Simulation summary

compound; symmetry; theory; remark; computed VBM–CBM gap [eV]; measured
K8CdZn7As8; P-6m2; r2SCAN+rVV10; -; 0.71; -
V₂SiO₅; P1̄, No. 2; HSE06; -; 2.99; -
Bi₁₁La₁₃O₂₄Se₁₂; Amm2, No. 38; HSE06; -; 2.75; -
ThZr2GeO8; Cm; r²SCAN; -; 4.58; -
scandium(III) oxide; Amm2, No. 38; DD-r2SCANH; -; 6.69; Sc2O3 (Ia-3): band gap 6.0 eV (approximate)
C2H6B2F2; P-1; HSE06; -; 4.26; -
NaLaSn₂P₄S₁₂; P1, No. 1; HSE06; -; 2.90; -
AlMg₆LiO₈; Fm3̄m, No. 225; DD-r2SCANH; -; 9.13; -
Ba₂Sc₂O₇C; P3̄m1, No. 164; r²SCAN; -; 3.39; -
SnTiO₄; Pmma, No. 51; r2SCAN+U; -; 2.70; -
ScYLi₂C₂; R3m, No. 160; r²SCAN; -; 1.16; -
LiNdO2; P21/c; r²SCAN; 4f levels left out; 4.06; -